Computed values

Zr8Ir5RhPd2 in Cm by PBEsol -> average Pd-site bond length (11 nearest neighbors) 2.888 Å